DFT results

Si-H bond cleavage in Si(GeH₃)(OH)₂-H (SiGe cluster model) by aqueous HF₂⁻, 3 added explicit waters, c(etchant) = 1 mol/L, along the associative path / ωB97M-V/SMD//B3LYP-D4 (remark: this method missed its lab check) / electronic energy of the reactant complex relative to the isolated reactants: -49.4 kJ mol⁻¹ / electronic energy of the first transition state (Si–F bond formation with 2 hydrogen transfers) with respect to the isolated reactants: -11.7 kJ mol⁻¹ / electronic energy change on forming the intermediate adduct from the isolated reactants: -38.4 kJ mol⁻¹ / electronic energy at the second saddle point (breaking Si···H bond, transfer of H) with the separated reactants taken as zero: -4.5 kJ mol⁻¹ / product complex (PC) electronic energy relative to infinitely separated reactants: -130.4 kJ mol⁻¹
the aqueous cleavage of the Si-B bond of Si(OH)3-BH3⁻ (a cluster model of boron-doped silicon) by HF, 3 further explicit waters, etchant at 1 mol/L, direct path with no adduct / ωB97M-V/SMD//B3LYP-D4 (remark: this method missed its lab check) / electronic energy of the reactant complex relative to the isolated reactants: -36.4 kJ mol⁻¹ / electronic energy of the first transition state relative to the separated reactants (H transfer): 26.4 kJ/mol / electronic energy of the intermediate relative to the separated reactants (with the bond whole): -47.5 kJ/mol / electronic energy of the second transition state relative to the separated reactants (Si-F forms and Si-B breaks): -19.1 kJ/mol / product complex (PC) electronic energy relative to infinitely separated reactants: -157.2 kJ mol⁻¹
the aqueous cleavage of the Si-Si bond of SiH-Si across the dimer of a nine-atom cage cut from Si(100) and capped with H (a cluster model of silicon) by water, 3 further explicit waters, in pure water, direct path with no adduct / ωB97M-V/SMD//B3LYP-D4 (remark: this method missed its lab check) / electronic energy of the reactant complex relative to the isolated reactants: -22.4 kJ mol⁻¹ / electronic energy of the first transition state relative to the separated reactants (Si-O forms, Si-Si breaks and H transfer): 62.5 kJ/mol / ΔE_elec of the intermediate (bond ruptured, new substituent on the central atom) relative to infinitely separated reactants: 48.8 kJ mol⁻¹ / ΔE_elec of transition state TS2 (2-fold H transfer) vs. separated reactants: 70.1 kJ mol⁻¹ / product complex (PC) electronic energy relative to infinitely separated reactants: -76.8 kJ mol⁻¹
Al–Sb bond cleavage in Al(OH)₂(H₂O)-SbH₂ (a cluster model of AlSb) by HBr in aqueous solution, pathway with the new ligand coordinating to the metal first, 3 additional explicit waters, preformed etchant complex at 1 mol/L / ωB97M-V/SMD//B3LYP-D4 (remark: this method missed its lab check; includes the metal's uptake of water; the metal may hold too few waters) / electronic energy of the reactant complex relative to the isolated reactants: -80.4 kJ mol⁻¹ / electronic energy change from the separated reactants to the first transition state (forming the Al-Br bond): -76.3 kJ mol⁻¹ / electronic energy of the first intermediate (bond intact, new non-water ligand on the metal) relative to the separated reactants: -73.3 kJ mol⁻¹ / Eel(TS2, Al–Sb cleavage) − Eel(separated reactants): -38.6 kJ mol⁻¹ / electronic energy of the second intermediate relative to the separated reactants (with the bond broken and a new group other than water on the metal): -73.0 kJ/mol / electronic energy ΔE of the third TS (transfer of H) measured from the isolated reactants: -61.4 kJ mol⁻¹
aqueous cleavage of the Ge-Ge bond of GeH2(GeH3)-GeH3 (a cluster model of germanium) by water (helped by F⁻), 3 extra explicit H2O, [etchant] = 1 M, direct route, no adduct / ωB97M-V/SMD//B3LYP-D4 (remark: this method missed its lab check) / electronic energy of the reactant complex relative to the isolated reactants: -26.9 kJ mol⁻¹ / ΔE_elec of the intermediate (bond ruptured, new substituent on the central atom) relative to infinitely separated reactants: 96.2 kJ mol⁻¹ / ΔE_elec of transition state TS2 (2-fold H transfer) vs. separated reactants: 109.4 kJ mol⁻¹ / product complex (PC) electronic energy relative to infinitely separated reactants: -1.7 kJ mol⁻¹
the aqueous cleavage of the Sn-O bond of Sn(OH)3-OSn(OH)2CH3 (a cluster model of a tin-oxo resist) by H3PO4, 3 further explicit waters, etchant at 1 mol/L, a path on which the metal first binds the new group / ωB97M-V/SMD//B3LYP-D4 (remark: this method missed its lab check; includes the metal's uptake of water; the metal may hold too few waters; forms with a further bridge, which can be much lower, were left out) / electronic energy of the reactant complex relative to the isolated reactants: -123.9 kJ mol⁻¹ / electronic energy change from the separated reactants to the first transition state (forming the Sn-O bond): -119.8 kJ mol⁻¹ / electronic energy of the intermediate (bond intact, new non-water ligand on the metal) relative to separated reactants: -176.2 kJ mol⁻¹ / product complex (PC) electronic energy relative to infinitely separated reactants: -127.6 kJ mol⁻¹
reaction in which the HF₂⁻ anion, accompanied by the NH₄⁺ cation, splits the Si–O bond of Si(CH₃)₃–OSiH₃ (a cluster model of a low-permittivity organosilicate) in water, 1 M pre-complexed etchant, +3 explicit H2O, direct reaction, no adduct formed / ωB97M-V/SMD//B3LYP-D4 (remark: this method missed its lab check) / electronic energy of the reactant complex relative to the isolated reactants: -20.0 kJ mol⁻¹ / electronic energy of the transition state relative to the separated reactants (Si-F forms, Si-O breaks and H transfer): 24.8 kJ/mol / product complex (PC) electronic energy relative to infinitely separated reactants: -31.5 kJ mol⁻¹
aqueous cleavage of the Si-As bond of SiH2(OH)-AsH2 (a cluster model of arsenic-doped silicon) by F⁻, 3 added explicit waters, c(etchant) = 1 mol/L, along the associative path / ωB97M-V/SMD//B3LYP-D4 (remark: this method missed its lab check) / electronic energy of the reactant complex relative to the isolated reactants: -43.2 kJ mol⁻¹ / electronic energy change from the separated reactants to the first transition state (forming the Si-F bond): -28.5 kJ mol⁻¹ / electronic energy of intermediate 1 (adduct) referenced to the infinitely separated reactants: -42.2 kJ mol⁻¹ / Eel(TS2, Si–As cleavage) − Eel(separated reactants): -35.9 kJ mol⁻¹ / electronic energy of the second intermediate (bond cleaved, new group on the central atom) relative to the separated reactants: -42.9 kJ mol⁻¹ / electronic energy ΔE of the third TS (transfer of H) measured from the isolated reactants: -23.9 kJ mol⁻¹
aqueous cleavage of the Si-H bond of Si(OSiH3)3-H (a cluster model of silicon's native oxide) by acid hydrolysis with H3O⁺, 3 added explicit waters, c(etchant) = 1 mol/L, along the associative path / ωB97M-V/SMD//B3LYP-D4 (remark: this method missed its lab check; probably too high, as the hydronium must stay beside the bond) / electronic energy of the reactant complex relative to the isolated reactants: -26.8 kJ mol⁻¹ / electronic energy change from the separated reactants to the first transition state (forming the Si-O bond): 22.0 kJ mol⁻¹ / electronic energy change on forming the intermediate adduct from the isolated reactants: 16.6 kJ mol⁻¹ / electronic energy of the second transition state relative to the separated reactants (Si-H breaks and 2 H transfers): 73.1 kJ/mol / product complex (PC) electronic energy relative to infinitely separated reactants: -85.2 kJ mol⁻¹
aqueous cleavage of the Si-Cl bond of Si(SiH3)3-Cl (a cluster model of silicon after a halogen's etch) by water (helped by NH4⁺), 3 extra explicit H2O, [etchant] = 1 M, direct route, no adduct / ωB97M-V/SMD//B3LYP-D4 (remark: this method missed its lab check) / electronic energy of the reactant complex relative to the isolated reactants: -34.3 kJ mol⁻¹ / electronic energy of the transition state relative to the separated reactants (Si-O forms, Si-Cl breaks and H transfer): -15.7 kJ/mol / product complex (PC) electronic energy relative to infinitely separated reactants: -44.7 kJ mol⁻¹
the aqueous cleavage of the Si-N bond of Si(OH)3-NH2 (a cluster model of silicon nitride) by water, 3 further explicit waters, in pure water, associative path / ωB97M-V/SMD//B3LYP-D4 (remark: this method missed its lab check) / electronic energy of the reactant complex relative to the isolated reactants: -46.3 kJ mol⁻¹ / electronic energy of the first transition state (Si–O bond formation with 2 hydrogen transfers) with respect to the isolated reactants: 1.5 kJ mol⁻¹ / electronic energy change on forming the intermediate adduct from the isolated reactants: -75.2 kJ mol⁻¹ / Eel(TS2, Si–N cleavage) − Eel(separated reactants): -52.9 kJ mol⁻¹ / product complex (PC) electronic energy relative to infinitely separated reactants: -87.1 kJ mol⁻¹
Si-H cleavage reaction between F⁻(aq) and the Si(GeH₃)(SiH₃)₂-H cluster model of SiGe, 3 added explicit waters, c(etchant) = 1 mol/L, along the associative path / ωB97M-V/SMD//B3LYP-D4 (remark: this method missed its lab check) / electronic energy of the reactant complex relative to the isolated reactants: -23.8 kJ mol⁻¹ / electronic energy change from the separated reactants to the first transition state (forming the Si-F bond): -9.4 kJ mol⁻¹ / electronic energy change on forming the intermediate adduct from the isolated reactants: -16.5 kJ mol⁻¹ / electronic energy at the second saddle point (breaking Si···H bond, transfer of H) with the separated reactants taken as zero: 69.1 kJ mol⁻¹ / product complex (PC) electronic energy relative to infinitely separated reactants: -49.5 kJ mol⁻¹
Si–C bond-breaking reaction of Si(OH)₃-CH₂SiH₃ (a cluster modeling SiC or SiCO) with OH⁻ in water, no further explicit waters, etchant at 1 mol/L, associative path / ωB97M-V/SMD//B3LYP-D4 (remark: this method missed its lab check; with so few waters the separated reactants lie too high, so the etchant seems too reactive) / electronic energy of the reactant complex relative to the isolated reactants: -82.3 kJ mol⁻¹ / electronic energy change from the separated reactants to the first transition state (forming the Si-O bond): -32.6 kJ mol⁻¹ / electronic energy change on forming the intermediate adduct from the isolated reactants: -66.7 kJ mol⁻¹ / electronic energy of TS2 (Si-C bond cleavage and H transfer) relative to the separated reactants: 0.7 kJ mol⁻¹ / product complex (PC) electronic energy relative to infinitely separated reactants: -153.5 kJ mol⁻¹
the aqueous cleavage of the Si-N bond of Si(NH2)2F-NHSiH3 (a cluster model of silicon nitride) by F⁻, 4 further explicit waters, etchant at 1 mol/L, associative path / ωB97M-V/SMD//B3LYP-D4 (remark: this method missed its lab check) / electronic energy of the reactant complex relative to the isolated reactants: -46.4 kJ mol⁻¹ / electronic energy of the first saddle point (Si–O bond making with H transfer) relative to the separated-reactant asymptote: -10.6 kJ mol⁻¹ / electronic energy of intermediate 1 (adduct) referenced to the infinitely separated reactants: -25.2 kJ mol⁻¹ / ΔE_elec of transition state TS2 (2-fold H transfer) vs. separated reactants: -3.8 kJ mol⁻¹ / Eel(INT2, adduct) − Eel(separated reactants): -97.2 kJ mol⁻¹ / relative electronic energy of TS3 (Si–F bond forming, separated reactants = 0): -29.7 kJ mol⁻¹
Al–O bond cleavage in AlF₂(H₂O)-OAl(OH)₂(H₂O) (a cluster model of Al₂O₃) by HF in aqueous solution, 1 M etchant, 3 more waters treated explicitly, bond from the metal to the incoming group forms first / ωB97M-V/SMD//B3LYP-D4 (remark: this method missed its lab check; includes the metal's uptake of water; the metal may hold too few waters; forms with a further bridge, which can be much lower, were left out) / electronic energy of the reactant complex relative to the isolated reactants: -85.8 kJ mol⁻¹ / electronic energy of the first saddle point (Al–F bond making with H transfer) relative to the separated-reactant asymptote: -79.2 kJ mol⁻¹ / electronic energy of the intermediate (bond intact, new non-water ligand on the metal) relative to separated reactants: -109.0 kJ mol⁻¹ / Eel(TS2, Al–O cleavage) − Eel(separated reactants): -87.3 kJ mol⁻¹ / product complex (PC) electronic energy relative to infinitely separated reactants: -105.2 kJ mol⁻¹
GeH₂(GeH₃)-GeH₃/H2O etch reaction (germanium cluster model, Ge-Ge bond breaking, NH₃-assisted, aqueous), 3 extra explicit H2O, [etchant] = 1 M, direct route, no adduct / ωB97M-V/SMD//B3LYP-D4 (remark: this method missed its lab check) / electronic energy of the reactant complex relative to the isolated reactants: -29.5 kJ mol⁻¹ / ΔE_elec of the intermediate (bond ruptured, new substituent on the central atom) relative to infinitely separated reactants: 58.5 kJ mol⁻¹ / electronic energy change from the isolated reactants to transition state 2 (hydrogen transfer): 100.9 kJ mol⁻¹ / product complex (PC) electronic energy relative to infinitely separated reactants: 0.7 kJ mol⁻¹
splitting of the B–O bond of B(OH)₂-OSi(OH)₃ (a molecular model of borosilicate glass) on reaction with HCl in water, associative mechanism, 3 additional explicit waters, preformed etchant complex at 1 mol/L / ωB97M-V/SMD//B3LYP-D4 (remark: this method missed its lab check) / electronic energy of the reactant complex relative to the isolated reactants: -51.8 kJ mol⁻¹ / electronic energy change from the separated reactants to the first transition state (forming the B-Cl bond): 8.0 kJ mol⁻¹ / electronic energy of intermediate 1 (adduct) referenced to the infinitely separated reactants: -2.3 kJ mol⁻¹ / electronic energy change from the isolated reactants to transition state 2 (hydrogen transfer): 18.6 kJ mol⁻¹ / Eel(INT2, adduct) − Eel(separated reactants): 17.4 kJ mol⁻¹ / electronic energy of the boron–oxygen bond cleavage transition state (TS3) referenced to the infinitely separated reactants: 32.8 kJ mol⁻¹
breaking of the Si–N bond by two molecules of aqueous HF in a SiF₃-NHSiH₃ cluster representing silicon nitride, associative mechanism, 3 additional explicit waters, preformed etchant complex at 1 mol/L / ωB97M-V/SMD//B3LYP-D4 (remark: this method missed its lab check) / electronic energy of the reactant complex relative to the isolated reactants: -21.6 kJ mol⁻¹ / electronic energy of the first saddle point (Si–F bond making with H transfer) relative to the separated-reactant asymptote: -23.3 kJ mol⁻¹ / electronic energy of intermediate 1 (adduct) referenced to the infinitely separated reactants: -62.1 kJ mol⁻¹ / electronic energy change from the isolated reactants to transition state 2 (hydrogen transfer): -59.8 kJ mol⁻¹ / Eel(INT2, adduct) − Eel(separated reactants): -83.9 kJ mol⁻¹ / electronic energy of the third transition state relative to the separated reactants (Si-F forms and H transfer): -79.5 kJ/mol
Ge–O bond cleavage in Ge(OH)₃-OGeH₃ (a cluster model of GeO₂) by H₃PO₄ in aqueous solution, 3 added explicit waters, c(etchant) = 1 mol/L, along the associative path / ωB97M-V/SMD//B3LYP-D4 (remark: this method missed its lab check) / electronic energy of the reactant complex relative to the isolated reactants: -54.0 kJ mol⁻¹ / electronic energy change from the separated reactants to the first transition state (forming the Ge-O bond): -45.5 kJ mol⁻¹ / electronic energy of intermediate 1 (adduct) referenced to the infinitely separated reactants: -51.4 kJ mol⁻¹ / electronic energy change from the isolated reactants to transition state 2 (hydrogen transfer): -43.3 kJ mol⁻¹ / Eel(INT2, adduct) − Eel(separated reactants): -53.9 kJ mol⁻¹ / electronic energy of the germanium–oxygen bond cleavage transition state (TS3) referenced to the infinitely separated reactants: -47.4 kJ mol⁻¹
aqueous oxidation of the Ge-Ge bond of GeH(GeH3)(SiH3)-GeH3 (a cluster model of SiGe) by HO2⁻, one-step oxidation, [etchant] = 1 M, 3 extra explicit H2O / ωB97M-V/SMD//B3LYP-D4 (remark: this method missed its lab check) / electronic energy of the reactant complex relative to the isolated reactants: -28.6 kJ mol⁻¹ / product complex (PC) electronic energy relative to infinitely separated reactants: -368.1 kJ mol⁻¹
NH₃-assisted hydrolysis of the Ta–O bond in the Ta₂O₅ cluster model TaO(OH)₂-OTaO(OH)₂ in aqueous solution, with 3 extra water molecules treated explicitly, 1 mol L⁻¹ etchant, via hydrolysis / ωB97M-V/SMD//B3LYP-D4 (remark: this method missed its lab check; includes the metal's uptake of water; the metal may hold too few waters; forms with a further bridge, which can be much lower, were left out) / electronic energy of the reactant complex relative to the isolated reactants: -182.2 kJ mol⁻¹ / ΔE‡ for Ta–O cleavage relative to separated reactants: -125.0 kJ mol⁻¹ / product complex (PC) electronic energy relative to infinitely separated reactants: -123.8 kJ mol⁻¹
Si-Si bond cleavage in SiH(OSiH₃)(SiH₃)-SiH₃ (a cluster model of the native oxide on silicon) by HF₂⁻ in aqueous solution, 3 added explicit waters, c(etchant) = 1 mol/L, along the associative path / ωB97M-V/SMD//B3LYP-D4 (remark: this method missed its lab check) / electronic energy of the reactant complex relative to the isolated reactants: -23.3 kJ mol⁻¹ / electronic energy of intermediate 1 (adduct) referenced to the infinitely separated reactants: -32.7 kJ mol⁻¹ / electronic energy change from the separated reactants to the second transition state, in which the Si–Si bond is cleaved: 6.9 kJ mol⁻¹ / electronic energy of the second intermediate (bond cleaved, new group on the central atom) relative to the separated reactants: 4.8 kJ mol⁻¹ / ΔE(TS3) vs. separated reactants (2 H transfers): 14.0 kJ mol⁻¹ / product complex (PC) electronic energy relative to infinitely separated reactants: -164.4 kJ mol⁻¹
aqueous Si(OH)F₂-OSiH₃ + H₂PO₄⁻ reaction (Si–O cleavage, SiO₂ cluster model), 3 added explicit waters, c(etchant) = 1 mol/L, along the associative path / ωB97M-V/SMD//B3LYP-D4 (remark: this method missed its lab check) / electronic energy of the reactant complex relative to the isolated reactants: -54.2 kJ mol⁻¹ / electronic energy change from the separated reactants to the first transition state (forming the Si-O bond): -56.6 kJ mol⁻¹ / electronic energy change on forming the intermediate adduct from the isolated reactants: -71.4 kJ mol⁻¹ / electronic energy of TS2 (Si-O bond cleavage and H transfer) relative to the separated reactants: -16.3 kJ mol⁻¹ / product complex (PC) electronic energy relative to infinitely separated reactants: -46.7 kJ mol⁻¹
aqueous Ge(OH)₃-OGe(OH)₃ + HF₂⁻ reaction (Ge–O cleavage, GeO₂ cluster model), 3 added explicit waters, c(etchant) = 1 mol/L, along the associative path / ωB97M-V/SMD//B3LYP-D4 (remark: this method missed its lab check) / electronic energy of the reactant complex relative to the isolated reactants: -81.2 kJ mol⁻¹ / electronic energy change from the separated reactants to the first transition state (forming the Ge-F bond): -65.7 kJ mol⁻¹ / electronic energy of intermediate 1 (adduct) referenced to the infinitely separated reactants: -84.9 kJ mol⁻¹ / electronic energy change from the isolated reactants to transition state 2 (hydrogen transfer): -75.2 kJ mol⁻¹ / Eel(INT2, adduct) − Eel(separated reactants): -78.2 kJ mol⁻¹ / electronic energy of the germanium–oxygen bond cleavage transition state (TS3) referenced to the infinitely separated reactants: -69.7 kJ mol⁻¹
NH₃-induced cleavage of the Si–H bond in a Si(OSiH₃)₃-H cluster representing native silicon oxide in water, 3 added explicit waters, c(etchant) = 1 mol/L, along the associative path / ωB97M-V/SMD//B3LYP-D4 (remark: this method missed its lab check) / electronic energy of the reactant complex relative to the isolated reactants: -26.0 kJ mol⁻¹ / electronic energy of the first transition state relative to the separated reactants (Si-N forms and Si-O forms): 19.4 kJ/mol / electronic energy change on forming the intermediate adduct from the isolated reactants: -21.4 kJ mol⁻¹ / electronic energy of the second transition state relative to the separated reactants (Si-H breaks and 3 H transfers): 51.9 kJ/mol / product complex (PC) electronic energy relative to infinitely separated reactants: -98.9 kJ mol⁻¹
Si-Si cleavage reaction between F⁻(aq) and the SiH₂F-SiH₃ cluster model of silicon, 3 added explicit waters, c(etchant) = 1 mol/L, along the associative path / ωB97M-V/SMD//B3LYP-D4 (remark: this method missed its lab check) / electronic energy of the reactant complex relative to the isolated reactants: -27.6 kJ mol⁻¹ / electronic energy of intermediate 1 (adduct) referenced to the infinitely separated reactants: -69.0 kJ mol⁻¹ / electronic energy change from the separated reactants to the second transition state, in which the Si–Si bond is cleaved: 1.9 kJ mol⁻¹ / electronic energy of the second intermediate (bond cleaved, new group on the central atom) relative to the separated reactants: -4.9 kJ mol⁻¹ / electronic energy of the third intermediate relative to the separated reactants (with the bond broken and a new group on the center): -20.7 kJ/mol / electronic energy of the fourth transition state relative to the separated reactants (2 H transfers): -3.6 kJ/mol
Ti(OH)₃-NHTi(OH)₃ + H₂PO₄⁻ reaction in water (Ti–N cleavage, cluster model of an oxidized Ti nitride surface), 1 M etchant, 3 more waters treated explicitly, bond from the metal to the incoming group forms first / ωB97M-V/SMD//B3LYP-D4 (remark: this method missed its lab check; includes the metal's uptake of water; the metal may hold too few waters; forms with a further bridge, which can be much lower, were left out) / electronic energy of the reactant complex relative to the isolated reactants: -74.4 kJ mol⁻¹ / electronic energy change from the separated reactants to the first transition state (forming the Ti-O bond): -70.0 kJ mol⁻¹ / electronic energy of the intermediate (bond intact, new non-water ligand on the metal) relative to separated reactants: -131.8 kJ mol⁻¹ / Eel(TS2, Ti–N cleavage) − Eel(separated reactants): -80.5 kJ mol⁻¹ / product complex (PC) electronic energy relative to infinitely separated reactants: -142.3 kJ mol⁻¹
Si–O bond cleavage in the low-k organosilicate cluster model Si(CH₃)(OH)₂–OSiH₃ by HF with H₃PO₄ in aqueous solution, associative mechanism, 3 additional explicit waters, preformed etchant complex at 1 mol/L / ωB97M-V/SMD//B3LYP-D4 (remark: this method missed its lab check) / electronic energy of the reactant complex relative to the isolated reactants: -38.5 kJ mol⁻¹ / electronic energy of the first saddle point (Si–F bond making with H transfer) relative to the separated-reactant asymptote: -0.9 kJ mol⁻¹ / electronic energy of intermediate 1 (adduct) referenced to the infinitely separated reactants: -18.4 kJ mol⁻¹ / electronic energy change from the isolated reactants to transition state 2 (hydrogen transfer): -12.1 kJ mol⁻¹ / Eel(INT2, adduct) − Eel(separated reactants): -22.8 kJ mol⁻¹ / electronic energy of the silicon–oxygen bond cleavage transition state (TS3) referenced to the infinitely separated reactants: -20.3 kJ mol⁻¹
aqueous HF + HCl etch step that breaks the Si-O bond of the SiO₂ model cluster Si(OH)₂F-OSiH₃, associative mechanism, 3 additional explicit waters, preformed etchant complex at 1 mol/L / ωB97M-V/SMD//B3LYP-D4 (remark: this method missed its lab check) / electronic energy of the reactant complex relative to the isolated reactants: -51.1 kJ mol⁻¹ / electronic energy of the first saddle point (Si–F bond making with H transfer) relative to the separated-reactant asymptote: -28.2 kJ mol⁻¹ / electronic energy of intermediate 1 (adduct) referenced to the infinitely separated reactants: -54.5 kJ mol⁻¹ / electronic energy change from the isolated reactants to transition state 2 (hydrogen transfer): -42.3 kJ mol⁻¹ / Eel(INT2, adduct) − Eel(separated reactants): -48.1 kJ mol⁻¹ / electronic energy of the silicon–oxygen bond cleavage transition state (TS3) referenced to the infinitely separated reactants: -46.0 kJ mol⁻¹
the aqueous oxidation of the Si-Si bond of SiH(OH)2-SiH3 (a cluster model of silicon) by peracetic acid, 3 further explicit waters, etchant at 1 mol/L, multistep oxidation / ωB97M-V/SMD//B3LYP-D4 (remark: this method missed its lab check) / electronic energy of the reactant complex relative to the isolated reactants: -44.2 kJ mol⁻¹ / electronic energy of the first saddle point (Si–O bond making with H transfer) relative to the separated-reactant asymptote: 7.5 kJ mol⁻¹ / electronic energy change on forming the intermediate adduct from the isolated reactants: 1.3 kJ mol⁻¹ / electronic energy of the second transition state relative to the separated reactants (Si-O forms, Si-Si breaks, O-O breaks and H transfer): 6.9 kJ/mol / product complex (PC) electronic energy relative to infinitely separated reactants: -609.1 kJ mol⁻¹
Ga-N bond breaking by acid hydrolysis (H₃O⁺, aqueous) in the Ga(OH)₂(H₂O)-NHGa(OH)₂(H₂O) cluster model of GaN, with 3 extra water molecules treated explicitly, 1 mol L⁻¹ etchant, via hydrolysis / ωB97M-V/SMD//B3LYP-D4 (remark: this method missed its lab check; includes the metal's uptake of water; the metal may hold too few waters; forms with a further bridge, which can be much lower, were left out) / electronic energy of the reactant complex relative to the isolated reactants: -111.9 kJ mol⁻¹ / ΔE‡ for Ga–N cleavage relative to separated reactants: -37.1 kJ mol⁻¹ / product complex (PC) electronic energy relative to infinitely separated reactants: -116.6 kJ mol⁻¹
aqueous oxidation of the Si-Si bond of SiH3-SiH3 (a cluster model of silicon) by H2O2 with NH3, 3 extra explicit H2O, preassociated etchant at 1 mol/L, multistep oxidation / ωB97M-V/SMD//B3LYP-D4 (remark: this method missed its lab check) / electronic energy of the reactant complex relative to the isolated reactants: -19.2 kJ mol⁻¹ / electronic energy change from the separated reactants to the first transition state (forming the Si-O bond): -0.1 kJ mol⁻¹ / electronic energy change on forming the intermediate adduct from the isolated reactants: -5.6 kJ mol⁻¹ / electronic energy of the second transition state relative to the separated reactants (Si-O forms, Si-Si breaks and O-O breaks): 32.9 kJ/mol / product complex (PC) electronic energy relative to infinitely separated reactants: -535.2 kJ mol⁻¹